Formula, Symmetry, Case, Method, Remark, Result
WTiSi₂, "P6̄m2, hexagonal", -, r2SCAN, -, density of states within about 0.2 eV of the Fermi level 0.410 states/eV per atom; mean Fermi velocity 4.737 10⁵ m/s
(001) ordered In₀.₅Ga₀.₅Bi surface, "P4̄m2, tetragonal", film thickness 14.3 Å, PBE+D3(BJ), doubtful, density of states within about 0.2 eV of the Fermi level 0.279 states/eV per atom
(010) Au₃Ag surface, "C2/m, monoclinic", film thickness 8.6 Å, PBEsol, -, density of states within about 0.2 eV of the Fermi level 0.267 states/eV per atom
LiFeSSe, P3m1, -, PBEsol, -, density of states within about 0.2 eV of the Fermi level 0.561 states/eV per atom; mean Fermi velocity 4.106 10⁵ m/s
Cu2Al3, -, "(010) film, about 9 Å thick ({331} on the underlying cubic axes), with In for the outermost Al", PBEsol, -, density of states within about 0.2 eV of the Fermi level 0.367 states/eV per atom
Fe2AsI, P4mm, -, rev-vdW-DF2, -, density of states within about 0.2 eV of the Fermi level 0.615 states/eV per atom; mean Fermi velocity 2.921 10⁵ m/s; spin polarisation near the Fermi level -9.68 %; largest spin moment on one atom 2.243 μB
rutile VO2, P42/mnm, "(001) surface, 5.6 Å film", vdW-DF, -, density of states within about 0.2 eV of the Fermi level 0.506 states/eV per atom; spin polarisation near the Fermi level 99.96 %; largest spin moment on one atom 1.154 μB
(110) ordered NiGe₀.₅Si₀.₅ surface, "Pmm2, orthorhombic", film thickness 9.0 Å, PBEsol, -, density of states within about 0.2 eV of the Fermi level 0.272 states/eV per atom
(112̄0) TiNiSi₄ surface, "R3̄m, rhombohedral", film thickness 7.3 Å, PBEsol, -, density of states within about 0.2 eV of the Fermi level 0.480 states/eV per atom
TiSi, Cmmm, "(010) surface, 16.4 Å film", PBEsol, -, density of states within about 0.2 eV of the Fermi level 0.649 states/eV per atom
ZrTa2C3, P-3m1, "(10-10) surface, 5.6 Å film", WC, -, density of states within about 0.2 eV of the Fermi level 0.551 states/eV per atom
Li₃As (lithium arsenide), "Pm3̄m, cubic", "(111) facet, film thickness 6.8 Å", PBE, -, density of states within about 0.2 eV of the Fermi level 0.392 states/eV per atom